crystal  space group  case  method  remark  result
Bi3Te4  Cmmm, no. 65  -  SCAN  -  density of states within about 0.4 eV of the Fermi level 0.371 states/eV per atom
La2Pt3Zn2  P21/m, no. 11  -  BEEF-vdW  -  density of states within about 0.4 eV of the Fermi level 0.520 states/eV per atom
BaFeO3  Pm-3m, no. 221  Rb_Ba center, 1/7 substitution  GGA-PBEsol  -  density of states within about 0.4 eV of the Fermi level 0.264 states/eV per atom; spin polarisation near the Fermi level -15.40 %; net spin moment of the cell 24.55 μB; largest spin moment on one atom 2.793 μB
SnHf2MoS8  C2/m, no. 12  neutral Sn_Hf center, 24-site supercell  r2SCAN meta-GGA  -  density of states within about 0.4 eV of the Fermi level 0.355 states/eV per atom
Ta2WMo  F-43m, no. 216  -  r2SCAN meta-GGA  -  density of states within about 0.4 eV of the Fermi level 0.716 states/eV per atom
Nb3Te  Pm-3n  Li substituting for Nb, 8.33% Li  rev-vdW-DF2  -  density of states within about 0.4 eV of the Fermi level 0.610 states/eV per atom
Nb2WCo8Al  R3m  -  GGA-PBEsol  -  density of states within about 0.4 eV of the Fermi level 1.385 states/eV per atom
As3Se2  R-3m, no. 166  neutral Va_As center (3-fold site), 35-site supercell  HSE06+D3(BJ)  -  density of states within about 0.4 eV of the Fermi level 0.300 states/eV per atom
RuNi3Al4  Cmmm, no. 65  -  HSE03  -  density of states within about 0.4 eV of the Fermi level 0.330 states/eV per atom
FeIr2Ni8  C2/m  -  r2SCAN meta-GGA  -  density of states within about 0.4 eV of the Fermi level 0.942 states/eV per atom; spin polarisation near the Fermi level -49.30 %; largest spin moment on one atom 3.226 μB
Ti6Mo2Al3Co  Cmmm  -  GGA-PBEsol  -  density of states within about 0.4 eV of the Fermi level 0.688 states/eV per atom; spin polarisation near the Fermi level 5.71 %; largest spin moment on one atom 0.343 μB; energy of mixing from Ti3MoAl2 and Ti3MoCo2 in the Cmmm structure 11.17 meV/atom
Fe8Co5Ni3  P4mm, no. 99  -  HSE06 hybrid DFT  -  density of states within about 0.4 eV of the Fermi level 0.275 states/eV per atom; spin polarisation near the Fermi level -15.69 %; largest spin moment on one atom 3.434 μB
Au2CuSn3  Cmcm  Pt substituting for Au, 12.5% Pt  DFT-LDA  -  density of states within about 0.4 eV of the Fermi level 0.367 states/eV per atom
La2Zn3Ge  Pmm2, no. 25  Hg_Zn center (next to 2 Ge and 1 Zn), 1/12 substitution  r2SCAN+D3(BJ)-ATM+SOC  -  density of states within about 0.4 eV of the Fermi level 0.745 states/eV per atom
Mg2VRh5B2  P4/mbm, no. 127  neutral Va_Rh center (14-fold site), 40-site supercell  HSE06 hybrid DFT  doubtful: a label or description may not fit the structure that was computed  density of states within about 0.4 eV of the Fermi level 0.244 states/eV per atom; spin polarisation near the Fermi level 11.07 %; net spin moment of the cell 5.621 μB; largest spin moment on one atom 1.667 μB
CaZnF5  C2/c, no. 15  Al_Zn center, 1/4 substitution  r2SCAN meta-GGA  -  density of states within about 0.4 eV of the Fermi level 0.544 states/eV per atom